DFT results

## clean Si(100)-p(2×2) with buckled dimers, C atom (bonded to O, and to Si of the surface) of intact adsorbed CO, coverage 0.85 × 10¹⁴ cm⁻²
PBEsol ΔSCF on r²SCAN+rVV10 geometries results
remark: less sure, as electrons probably drifted into a level that the hole pulls down
core-level C 1s binding energy (from the vacuum level of the adsorbate-free surface, calibrated to one measured line): 291.65 eV

## N on O's site in amorphous In-Ga oxide (In:Ga = 3:1), charge -1, as a nitride ion, with N bonded to Ga at 1.86 Å, In at 2.23 Å, In at 2.25 Å, In at 2.29 Å
DFT (r2SCAN) results
remark: a learned potential made the glass
highest harmonic wavenumber of the defect's atoms, with the host held: 685 cm-1
Bader charge of that N: -1.55 e

## InP in F-43m, #216, Li interstitial at the In-core Lomer dislocation, Burgers vector 1/2⟨110⟩, line along ⟨110⟩, glide plane (001), core structure: 5/7 ring, one defect per 16.7 Å of line
DFT (r2SCAN) results
remark: this method missed its lab check in Si; includes the potential of a charged line, which depends on the cell; the crystal between the cell's cores is strongly sheared
binding energy to the dislocation (positive if they attract, charge +1): 0.47 eV

## AlN in the amorphous state, reaction Al-N + NH3 → Al-NH2 + H-N of one molecule with one Al-N bond, one site picked for a low TS, d(Al–N) = 1.86 Å, CN(attacked Al) = 4 N, CN(leaving N) = 4 Al, ∠Al–N–Al = 86°, 107°, 162° to the bond
PBE0-D3(BJ) on r²SCAN+rVV10 geometries results
remark: barely checked against measurements; a learned potential made the glass; other bonds change too; probably about 0.2 eV too low, to judge by coupled cluster on molecules; the search is unsure in glasses with a metal; includes the molecule's move from another atom, where it may react more easily; next to no barrier is left with zero-point energy; the attacked bond doesn't fully break
activation barrier (from the molecule's lowest state beside the bond): 0.14 eV

## B impurity at the Sigma 11 (113) symmetric tilt boundary about [1-10] in fcc Cu, one segregated atom for every 0.85 nm² of boundary
DFT (r2SCAN) results
remark: only its sign was checked against measurements
Rice-Wang change in the work of separation per solute atom (negative if embrittling) (solute left where the cleavage finds it): 0.35 eV
change in the work of separation per area (solute left where the cleavage finds it): 0.07 J/m²

## amorphous In-Ga-Zn oxide (In:Ga:Zn = 2:1:1), O atom (bonded to 1 In and 2 Ga; 2.72 Å from the defect) at an O vacancy (charge 0; the missing O was bonded to 2 In and 1 Ga; nearest metals In at 1.6 Å, In at 1.8 Å, In at 2.7 Å, Ga at 2.8 Å and Ga at 3.4 Å)
LAK on r²SCAN geometries results
remark: such values missed their lab check; a learned potential made the glass
quadrupole coupling C_Q of ¹⁷O: 4.33 MHz

## sodium–nickel neutral-atom pair in isolation, lowest-lying state found, central collision (b = 0), energy in the centre-of-mass frame
scalar-relativistic LDA results
remark: not checked against measurements
distance of closest approach (at 1 eV): 1.644 Å
distance of closest approach (at 3 eV): 1.496 Å
distance of closest approach (at 10 eV): 1.282 Å
distance of closest approach (at 30 eV): 1.075 Å
distance of closest approach (at 100 eV): 0.844 Å
distance of closest approach (at 300 eV): 0.621 Å

## 4H-SiC in P63mc, F on C's site, on the hexagonal site of C, net spin 1 μB at charge 0 and 0 μB at charge -1, in a metastable form at charge 0
hybrid DFT (HSE06) results
remark: such values missed their lab check
emission width at 0 K (hole capture at charge -1): 0.46 eV

## AuAl₂ in Fm-3m, #225, fluorite, sheared on the (001) plane in the [100] direction, all other stresses relaxed to zero
DFT (r2SCAN) results
remark: the structure may change to another form before the highest stress
strain normal to the plane (at 14.9% shear strain): -2.9 %
strain normal to the plane (at 15.8% shear strain): -3.3 %
strain normal to the plane (at 17.5% shear strain): -3.9 %
strain normal to the plane (at 21% shear strain): -5.4 %
strain normal to the plane (at 23.2% shear strain): -6.1 %
strain normal to the plane (at 24.5% shear strain): -6.4 %

## Si₅₂N₅₆H₁₆ supercell representing Si-rich amorphous SiN:H with 13 at% H, reaction Si-H + HF → Si-F + H2 of one molecule with one Si-H bond, one representative scissile bond of 1.47 Å, first coordination shells: 1 H and 3 N around the attacked Si, 1 Si around the leaving H
r²SCAN+rVV10 results
remark: this method missed its lab check on reaction energies; the glass is a bond-switching model
free energy of reaction (each gas at 1 bar, with the by-product removed to the gas, 25 °C): -1.44 eV
free energy of reaction (each gas at 1 bar, with the by-product removed to the gas, 400 °C): -1.37 eV
free energy of reaction (each gas at 1 bar, with the by-product removed to the gas, 900 °C): -1.29 eV

## gas-phase ion-pair process e⁻ + Ga(OH)₃ → Ga(OH)₂⁺ + OH⁻ + e⁻
ωB97M-V//ωB97X-D3(BJ) results
remark: not checked against measurements
thermochemical threshold energy at 0 K: 10.36 eV

## rubidium–gold neutral-atom pair in isolation, lowest electronic state found, unrestricted calculation
scalar-relativistic MP2 results
remark: unlike r2SCAN's
net number of unpaired spins (0.6 Å apart): 0.00
net number of unpaired spins (0.7 Å apart): 0.00

## aqueous equilibrium [Ce(H2O)9]⁴⁺ + Cl⁻ ⇌ [CeCl(H2O)7]³⁺ + 2 H2O
ωB97M-V/SMD//B3LYP-D4 with 12 explicit outer waters results
remark: this method missed its lab check; the method's mean absolute error on like measurements is 1.8 log units
log10 of the binding constant at 25 °C: -1.1
standard Gibbs energy of reaction at 25 °C: 6.1 kJ/mol

## baddeleyite-type HfO₂, point defect Ru_Hf, net magnetization 1 μB (q = -1), 0 μB (q = -2)
DFT (r2SCAN) results
remark: the host also self-traps holes; such values missed their lab check
emission width at 0 K (hole capture at charge -2): 0.49 eV

## a-In–Ga–Zn–O with cation ratio In:Ga:Zn = 3:1:1, O atom (of a hydroxyl; neighbours Ga at 1.90 Å (which has 4 O), Zn at 2.00 Å (4 O); H at 0.974 Å; 0.97 Å from the defect) at interstitial H (charge -1; as a hydroxyl; nearest metals Ga at 2.4 Å, Zn at 2.7 Å, Ga at 2.8 Å, Zn at 2.8 Å and Zn at 3.0 Å)
DFT (r2SCAN) results
remark: such values missed their lab check; a learned potential made the glass; it may ionize in a larger cell; metals trap two of the electrons, and in HSE06 such forms are almost never as stable as charge +1; includes a lasting rearrangement of the glass; the sign means little, as η is near 1
quadrupole coupling C_Q of ¹⁷O: 6.57 MHz
field-gradient asymmetry η: 0.91

## gas-phase protolysis MoOCl4 + (CH3)2NNH2 → MoO(CH3N(CH3)NH)Cl3 + HCl
transition-state theory with Eckart tunneling on r²SCAN-D4//ωB97X-D3(BJ) results
remark: the same calculation in ωB97M-V missed its lab check on rates; overstated, as the saddle lies below the reactants
log10 of the rate constant in cm³ molecule⁻¹ s⁻¹ (100 °C, high-pressure limit): -9.9
log10 of the rate constant in cm³ molecule⁻¹ s⁻¹ (200 °C, high-pressure limit): -10.9
log10 of the rate constant in cm³ molecule⁻¹ s⁻¹ (300 °C, high-pressure limit): -11.7
log10 of the rate constant in cm³ molecule⁻¹ s⁻¹ (400 °C, high-pressure limit): -12.2

## MoSi₂ in I4/mmm, #139, point defect Li_Mo, chemical potentials bounded by the elemental phases or spontaneous vacancy formation, competing compounds not considered
DFT (r2SCAN) results
remark: not checked against measurements; may not be converged with the cell's size
solution energy (Mo-rich, Li from bulk Li): 2.93 eV
solution energy (Si-rich, Li from bulk Li): 1.52 eV

## F-modified α-Al₂O₃(0001) with 15.3 nm⁻² bridge-bonded F, after 2:1 F-for-O substitution of 0.7 O nm⁻², lateral cell area of 1.37 nm²
HSE06//r²SCAN+rVV10 results
remark: a rebuilt layer, which a real surface needn't reach
highest occupied level of the slab (relative to vacuum): -9.60 eV
lowest unoccupied level of the slab (relative to vacuum): -1.66 eV

## H in place of one Si atom 4.6 Å below the Si-terminated NiSi2(111) surface, H sits at the side of the vacancy, whose formation is included
rev-vdW-DF2 results
height of H above the clean surface's top atoms: -4.00 Å
displacement of H from the lattice site: 1.06 Å
distance from H to the nearest Ni: 1.59 Å
distance from H to the nearest Si: 1.71 Å
Bader charge of H: -0.34 e
largest displacement of a host atom: 0.14 Å

## pristine W(110), reaction SiPh(OMe)3 → C9H13O3Si* + H* (by C-H scission; SiPh(OMe)3 = trimethoxy(phenyl)silane), lateral cell area: 1.13 nm²
RPBE//r²SCAN+rVV10 results
remark: not checked against measurements
reaction energy (from the separated reactants to the adsorbed products): -1.25 eV

## baddeleyite (ZrO₂), nearest-neighbor V_O–V_O pair, ground-state structure at each charge state q
DD-r²SCAN results
remark: the supercell may bias an open shell's anisotropy; not checked against measurements
slope of the formation energy with tensile biaxial strain in the (001) plane (charge +1, Fermi level at the valence band top): 43 meV/%
slope of the formation energy with tensile strain under uniaxial stress along [100] (charge +1, Fermi level at the valence band top): 42 meV/%

## an interstitial O2 molecule in amorphous In-Ga-Zn oxide (In:Ga:Zn = 4:1:1), at a site beside a void where it rests at charge 0 as a triplet O2 molecule, with O bonded to no metal, and O bonded to In at 2.48 Å
hybrid DFT (HSE06) results
remark: a learned potential made the glass; not checked against measurements, and a related check on crystals missed; one site in one model; includes a lasting rearrangement of the glass
effective correlation energy U: 0.35 eV

## ScAl₇N₈ in Cm, #8, point defect Ni_Al, ordered compound, not a random alloy, Wyckoff site 2a, 4 × N at d_avg = 1.91 Å
DD-RSH-CAM results
distance from the Ni atom to its nearest neighbour, N (charge +4): 1.88 Å
displacement of the Ni atom from the lattice site (charge +4): 0.82 Å
distance from the Ni atom to its nearest neighbour, N (charge +1): 1.85 Å
displacement of the Ni atom from the lattice site (charge +1): 0.64 Å
distance from the Ni atom to its nearest neighbour, N (charge 0): 1.90 Å
displacement of the Ni atom from the lattice site (charge 0): 0.01 Å

## amorphous In-Ga-Zn oxide (In:Ga:Zn = 2:3:1), Ga atom (bonded to 4 O; 3.73 Å from the defect) at an O vacancy holding two H (charge 0; as two H on metals; the missing O was bonded to 2 In, 1 Ga and 1 Zn; nearest metals In at 1.8 Å, Ga at 2.1 Å, Zn at 2.4 Å, In at 2.4 Å and In at 3.4 Å)
HSE06 on r²SCAN geometries results
remark: such values missed their lab check; a learned potential made the glass
quadrupole coupling C_Q of ⁷¹Ga: -13.5 MHz

## α-cristobalite SiO2(101) with 4.9 single silanols per nm², reaction O-MoOCl3* + H2O → O-MoOCl2(OH)* + HCl (co-reactant's ligand exchange; following O-H* + MoOCl4 → O-MoOCl3* + HCl; the grafted Mo is bonded to one O of the surface), 1.63 nm² cell
r²SCAN+rVV10 results
Bader charge of the reacting Mo atom at the transition state: 2.65 e
Bader charge of the reacting Cl atom at the transition state: -0.58 e

## a 5-layer stack of WS2 in AbA BcB AbA CaC AbA stacking, sites lettered from the bottom, anions in capitals
DFT (LDA) results
remark: not checked against measurements
valence band maximum relative to the vacuum above: -5.261 eV
conduction band minimum relative to the vacuum above: -4.322 eV

## gas-phase dissociative electron attachment e⁻ + MoCl(NCMe)2 → Mo(NCMe)2 + Cl⁻, NCMe: acetonitrile
B2GP-PLYP-D3(BJ)//ωB97X-D3(BJ) results
remark: not checked against measurements
thermochemical threshold energy at 0 K: 0.94 eV

## gas-phase reaction GeH4 → GeH3 + H
a collision-limit estimate on CCSD(T)//PBE0-D3(BJ) results
remark: not checked against measurements
log10 of an upper bound on the high-pressure rate constant in s⁻¹ (200 °C): -22.0
log10 of an upper bound on the high-pressure rate constant in s⁻¹ (300 °C): -15.2
log10 of an upper bound on the high-pressure rate constant in s⁻¹ (400 °C): -10.3

## gas-phase reaction ZnMePh → ZnMe + Ph
ωB97M-V//PBE0-D3(BJ) results
remark: not checked against measurements
bond dissociation enthalpy at 298 K: 347.4 kJ/mol
Gibbs energy of reaction at 298 K and 1 bar: 298 kJ/mol
Gibbs energy of reaction at 500 K and 1 bar: 262 kJ/mol
Gibbs energy of reaction at 700 K and 1 bar: 226 kJ/mol

## substitutional N at the O site in amorphous Al₂O₃ between two W(110) electrodes, 1.4 Å from the outermost atomic plane of the electrode at interface 1, coordinated by 1 Al and 3 W, 8.8×10¹³ cm⁻²
DFT (r2SCAN) results
remark: one site in one model; unstable Bader basins
number of Bader electrons that the electrode gains from the defect: -0.27
Bader charge of the N atom: -1.75 e

## δ-Ni₂Si
DFT-PBEsol results
remark: not checked against measurements
ballistic conductance per area (across the (111) plane): 0.677 ×10¹⁵ S/m²
ballistic conductance per area (mean over all planes): 0.664 ×10¹⁵ S/m²

## amorphous gallium-zinc oxide (1:5 Ga:Zn), Zn atom (bonded to 4 O; 3.51 Å from the defect) at an O vacancy holding two H (charge +2; as one H on metal and a hydroxyl; the missing O was bonded to 4 Zn; nearest metals Zn at 2.1 Å, Zn at 2.2 Å, Zn at 2.3 Å, Zn at 2.8 Å and Zn at 3.7 Å)
LAK on r²SCAN geometries results
remark: such values missed their lab check; a learned potential made the glass
quadrupole coupling C_Q of ⁶⁷Zn: 14.6 MHz